DFT results

Compound & Symmetry & Case & Method & Remark & Isotropic component of the ⁹¹Zr hyperfine tensor [MHz] \\
\hline
monoclinic ZrO2 & P21/c & Pb on Zr's site, charge +1, spin 1/2, about C1 symmetry, nucleus: Zr with 7 O at 2.08 to 2.23 Å, 2.08 Å from the atom with the most spin & DD-PBE0 on HSE06 geometries & the isotropic part is numerically unsure by about 3 MHz; the isotropic part lacks core polarization & 11.2 \\
HfZrO$_4$ & Pc, monoclinic & point defect S$_{\mathrm{O}}$, polar orthorhombic phase, Hf and Zr in alternate (001) planes, charge -1, spin 1/2, on the O site with 1 Hf and 2 Zr at a mean 2.11 Å, about C1 symmetry, nucleus: Zr with 7 O at 2.01 to 2.34 Å, 3.83 Å from the atom with the most spin & DD-PBE0 on HSE06 geometries & hardly checked against measurements for such a metal; much of the isotropic part may be the PAW potential's error; the isotropic part is numerically unsure by about 3 MHz; the orbital term is left out, and may be large; the isotropic part lacks core polarization & 4.88 \\